TASK gives GaInS2 [P3m1, #156] (lattice fixed to that of InGaSe2) an electron band mass of 0.29 m_0.